Computed values

With MS1, we obtain for a neutral H interstitial defect in Pt₂Mo₅Ti (P4̄m2) (32-atom host supercell, chemical potentials taken from the elemental phases) (remark: doubtful: it includes the strain energy of another functional's geometry) a defect formation energy of 0.1 eV.
With r2SCAN+D3(BJ)-ATM, we obtain for neutral antisite Zn on the Au sublattice in ZnAuRbS₂ (Cmme) (30-atom host supercell, chemical potentials taken from the elemental phases) a defect formation energy of 1.1 eV.
With DFT-r2SCAN, we obtain for neutral antisite Zn on the La sublattice in ZnLaPS (R3̄m) (32-atom host supercell, chemical potentials taken from the elemental phases) a defect formation energy of 4.8 eV.
With BEEF-vdW, we obtain for a neutral Mo-on-Ta antisite in TaMo7 (P4/mmm) (32-atom cell, Ta-rich) (remark: doubtful: it includes the strain energy of another functional's geometry) a defect formation energy of 0.5 eV.
Calculations on neutral antisite Ni on the Mg sublattice (14-fold site) in In₂Ni₂Mg₃ (R3̄m) (28-atom host supercell, chemical potentials taken from the elemental phases) with optPBE-vdW yield a defect formation energy of 0.2 eV.
With r2SCAN+rVV10, we obtain for a neutral Ni vacancy (8-fold site) in SrY2Ni4Ga2 (C2/m) (27-atom cell, from the pure elements) a defect formation energy of 0.9 eV.
Calculations on a neutral vacant Ba site in TiBaH₄ (R3̄m) (42-atom host supercell, chemical potentials taken from the elemental phases) with optB86b-vdW (remark: doubtful: it includes the strain energy of another functional's geometry) yield a defect formation energy of -2.2 eV.
Calculations on a neutral vacant P site (site 1 of 3) in GaIn₅P₃As₃ (Pm) (24-atom host supercell, chemical potentials taken from the elemental phases) with DFT-PBEsol yield a defect formation energy of 2.2 eV.
With rVV10, we obtain for a neutral Se vacancy (site 1 of 5) in HfSeTe (P1) (30-atom cell, from the pure elements) (remark: doubtful: it relaxed to a cell whose proportions differ from the given one's by over 8%) a defect formation energy of 3.6 eV.
Calculations on a neutral S interstitial in Zn₄Hg₂S₃Se₃ (P1) (24-atom host supercell, chemical potentials taken from the elemental phases) with revTPSS (remark: doubtful: it includes the strain energy of another functional's geometry) yield a defect formation energy of 1.5 eV.
Calculations on neutral antisite P on the Cu sublattice (next to 10 Cu and 2 P) in Cu₈P (I4/mmm) (27-atom simulation cell, P-rich chemical potentials) with DFT-HSE06 (remark: doubtful: it includes the strain energy of another functional's geometry) yield a defect formation energy of 0.3 eV.
With DFT-r2SCAN, we obtain for a neutral vacant Ga site (site 4 of 4) in Ga₉NAs₈ (P31m) (36-atom host supercell, chemical potentials taken from the elemental phases) (remark: doubtful) a defect formation energy of 3.2 eV.
With DFT-PBEsol, we obtain for a neutral vacant Cs site (3-fold site) in CdAuCs₂O (P1̄) (30-atom host supercell, chemical potentials taken from the elemental phases) a defect formation energy of 1.2 eV.
Calculations on a neutral vacant Fe site in Fe₂HfGe (Fm3̄m) (32-atom host supercell, chemical potentials taken from the elemental phases) with rMS-RPBEl (remark: doubtful: it includes the strain energy of another functional's geometry) yield a defect formation energy of 1.4 eV.
With MS-B86bl, we obtain for a neutral Ca vacancy in CaHf3N4 (P63/mmc) (48-atom cell, from the pure elements) (remark: doubtful: it includes the strain energy of another functional's geometry) a defect formation energy of 1.4 eV.
Calculations on a neutral Te interstitial in ZrPtSe2Te2 (P-3m1) (24-atom cell, from the pure elements) with r2SCAN+rVV10 yield a defect formation energy of 2.6 eV.
With TM, we obtain for a neutral Ca-on-La antisite in Ca2LaAlN (P4/mmm) (30-atom cell, from the pure elements) (remark: doubtful: it includes the strain energy of another functional's geometry) a defect formation energy of 0.6 eV.
Calculations on a neutral P vacancy (site 1 of 2) in B4P3Sb (Amm2) (64-atom cell, from the pure elements) with SevenNet-l3i5+D3(BJ) (machine-learned potential) yield a defect formation energy of 2.4 eV.
Calculations on a neutral vacant Br site (site 2 of 2) in AuCs₄Br₃ (Cmmm) (32-atom host supercell, chemical potentials taken from the elemental phases) with DFT-r2SCAN yield a defect formation energy of 4.4 eV.
With DFT-r2SCAN, we obtain for a neutral Ni vacancy (5-fold site) in Ca2Ni3CuGa4 (P-4m2) (30-atom cell, from the pure elements) a defect formation energy of 0.8 eV.
With DFT-PBEsol, we obtain for a neutral vacant Ge site (site 2 of 7) in ordered Si₀.₅Ge₀.₅ (P1) (28-atom simulation cell, Ge-rich chemical potentials) (remark: doubtful: a label or description may not fit the structure that was computed) a defect formation energy of 2.9 eV.
With DFT-r2SCAN, we obtain for a neutral vacant Ti site (8-fold site) in ordered TiNiCuIn₀.₅Al₀.₅ (P4̄m2) (32-atom host supercell, chemical potentials taken from the elemental phases) a defect formation energy of 1.9 eV.
With r2SCAN+D4, we obtain for a neutral O vacancy (site 2 of 3) in SrPO3F (P21/c) (24-atom cell, from the pure elements) a defect formation energy of 4.7 eV.
Calculations on a neutral vacant O site (site 2 of 3) in MoCaSiO₅ (C2/c) (32-atom host supercell, chemical potentials taken from the elemental phases) with DFT (LDA) (remark: doubtful: it includes the strain energy of another functional's geometry) yield a defect formation energy of 6.1 eV.